GaAlAs2 (P-4m2) at a substitutional O doping level of 1.4×10²¹/cm³ (6.25% of As positions), ordered alloy, periodic array of neutral dopants, at the undoped r2SCAN lattice, site symmetry mm2, no spin-orbit coupling by DFT (r2SCAN) (remark: not checked against measurements; another form is close in energy, and other methods may prefer it; the conduction band edge is ill-defined) => shift on doping of the fourth-lowest level into which the conduction band edge splits (majority spin) 0.610 eV, spectral weight of the fourth-lowest level into which the conduction band edge splits (majority spin) 21 %
hexagonal SiC (4H, P6₃mc) with 3.0×10²¹ Te atoms/cm³ occupying 6.25% of the Si positions, neutral dopants periodically arranged on quasi-cubic sites (4 C neighbors, C_s symmetry), undoped lattice constants from r2SCAN, SOC omitted by HSE06 on r2SCAN geometries (remark: not checked against measurements; its carriers are neither clearly free nor bound; the conduction band edge is ill-defined) => ΔE of the fourth-lowest split CBM level relative to the undoped CBM 0.041 eV, weight in the spectral function of the fourth-lowest split conduction-band-edge level 20 %